Simulation summary

1. VNi14Ge (P4/mmm), neutral Ni vacancy (site 3 of 5), 32-atom cell, from the pure elements: r²SCAN (remark: doubtful) formation energy 1.77 eV
2. BaMnWO₆ (P312, No. 149), neutral V_{O} defect, 27-atom supercell, elemental reference states: PBEsol formation energy 3.42 eV
3. Ta₅W₃ (P4/mmm, No. 123), neutral W_{Ta} defect (site 1 of 3), 32-atom cell, Ta-rich growth conditions: PET-OMat-S (machine-learned potential) formation energy 0.27 eV
4. Zr₂NiAl₈ (P4/mmm, No. 123), neutral V_{Zr} defect, 33-atom supercell, elemental reference states: AM05 (remark: doubtful: it includes the strain energy of another functional's geometry) formation energy 2.15 eV
5. Nb₂CuSn (P4/mmm, No. 123), neutral V_{Sn} defect, 32-atom supercell, elemental reference states: HSE06 (remark: doubtful: it includes the strain energy of another functional's geometry) formation energy 3.84 eV
6. Ti2WCo (P4/mmm), neutral W vacancy, 32-atom cell, from the pure elements: r²SCAN formation energy 2.16 eV
7. Zr₃InN (Cmcm, No. 63), neutral V_{In} defect, 30-atom supercell, elemental reference states: HSE06 (remark: doubtful: it includes the strain energy of another functional's geometry) formation energy 3.05 eV
8. Pt₄GaSi (P4/mmm, No. 123), neutral Si_{Pt} defect, 24-atom supercell, elemental reference states: HSE06 (remark: doubtful: it includes the strain energy of another functional's geometry) formation energy 2.78 eV
9. TiTaNbIr (F-43m), neutral Ti vacancy, 32-atom cell, from the pure elements: LDA (remark: doubtful: it includes the strain energy of another functional's geometry) formation energy 4.23 eV
10. Ge₆SSeTe₄ (Pm, No. 6), neutral V_{Ge} defect (next to 2 S, 2 Se and 2 Te), 24-atom supercell, elemental reference states: PET-OMAD-S (machine-learned potential) formation energy 0.05 eV
11. ZrNbTe₄ (P-3m1, No. 164), neutral V_{Zr} defect, 24-atom supercell, elemental reference states: HSE06+D3(BJ) (remark: doubtful: it includes the strain energy of another functional's geometry) formation energy 5.73 eV
12. antiperovskite Ca₃GeN, neutral V_{N} defect, 35-atom supercell, elemental reference states: SevenNet-l3i5 (machine-learned potential) formation energy 1.25 eV
13. Yb₂RuH₆ (Fm-3m, No. 225), neutral V_{Yb} defect, 36-atom supercell, elemental reference states: PBEsol formation energy 7.35 eV
14. In₄NP₃ (Pmm2, No. 25), neutral P_{N} defect, 32-atom supercell, elemental reference states: HSE06 formation energy -1.38 eV
15. Mg₃In (P6₃/mmc, No. 194), neutral V_{Mg} defect, 24-atom cell, In-rich growth conditions: SevenNet-0 (machine-learned potential) formation energy 0.30 eV
16. CoAl₂ (P4/mmm, No. 123), neutral Nᵢ defect, 24-atom cell, Al-rich growth conditions: MACE-MPA-0 (machine-learned potential) formation energy 0.06 eV